Simulation summary

Task: estimate the DFT (r2SCAN) result for an O atom (bonded to 3 In and 1 Ga; 3.80 Å from the defect) at an O vacancy (charge 0; the missing O was bonded to 1 In, 1 Ga and 1 Zn; nearest metals Ga at 1.8 Å, In at 2.1 Å, Zn at 2.4 Å, Ga at 2.8 Å and Ga at 3.2 Å) in InGaZnO4 with an amorphous structure (remark: such values missed their lab check; a learned potential made the glass; it may ionize in a larger cell).
Answer: ¹⁷O QCC (C_Q) 2.00 MHz and EFG tensor asymmetry 0.28